First-principles data

M06-SX gives MgZn4SeTe4 (Imm2) (+2.4% uniaxial strain along [001], other dimensions held) a calculated band gap of 2.23 eV.